Calculated properties

At the harmonic transition-state theory on rev-vdW-DF2 level, MoO2Cl2* + Si* → MoO2Cl* + SiCl* on Mo(110) (16.9 Si/nm² precoverage) (1.12 nm² cell) (remark: this method missed its lab check on clean surfaces' barriers; the surface itself rearranges; the layer rearranges into a higher form than its reference, and a lower one may exist; a ligand has nearly left the adsorbed molecule) shows a log10 k_fwd (s⁻¹ per site, unit coverages) at 200 °C of 5.2, a log10 k_fwd (s⁻¹ per site, unit coverages) at 300 °C of 6.4 and a log10 k_fwd (s⁻¹ per site, unit coverages) at 400 °C of 7.3.
According to harmonic transition-state theory on rev-vdW-DF2, Ru(CH2CHCH2)(CH2CCH2)* dissociation into Ru(CH2CHCH2)* and CH2CCH2* on Ru(0001) (remark: this method missed its lab check on barriers) has a decadic logarithm of the forward rate coefficient in s⁻¹ at 200 °C of 8.4, a decadic logarithm of the forward rate coefficient in s⁻¹ at 300 °C of 9.4, a decadic logarithm of the forward rate coefficient in s⁻¹ at 400 °C of 10.1 and a log10 of the site-normalized backward rate constant in s⁻¹ at unit coverages, 300 °C of 10.1.